Crystal; Space group; Functional; C46 [GPa]
Ca₂ScSbO₆; #11; r²SCAN; -1.9